Computed values

intermetallic La$_{3}$IrIn$_{3}$Sn$_{2}$ in No. 189; OFR2; density of electronic states g(E) within roughly 0.4 eV on either side of the Fermi level 0.417 states/eV per atom
cubic perovskite BaMoO$_{3}$ in No. 221, tellurium atom occupying a molybdenum lattice site, dopant: Te, 12.5%; HSE06 (remark: doubtful: the cell's symmetry or starting geometry may have kept it from a lower structure); density of electronic states g(E) within roughly 0.4 eV on either side of the Fermi level 0.239 states/eV per atom